First-principles data

Zr-doped wurtzite ZnO with Zr on 2.08% of cation sites and charge-compensating vacancies on 2.08% of cation sites, 0 GPa, Zn$_{46}$ZrO$_{48}$ quasirandom supercell, single configuration, one polar domain / LDA (remark: not checked against measurements) / e33 piezoelectric coefficient 1.42 C m⁻² / e31 piezoelectric coefficient -0.64 C m⁻² / e15 piezoelectric coefficient -0.49 C m⁻² / effective piezoelectric stress coefficient e$_{31}$,f of a clamped film -1.38 C m⁻²